DFT results

Within r²SCAN, the Cr-decorated bcc Mo Σ3(110) twist GB (site of lowest segregation energy, one solute atom per 0.84 nm²) is found to have a distance between the chromium solute and its closest molybdenum neighbor of 2.64 Å, a QTAIM charge of the Cr solute of 0.26 e, a Hirshfeld magnetic moment of the Cr solute of 1.18 Bohr magnetons and a Voronoi polyhedral volume of the Cr solute atom of 15.3 Å³.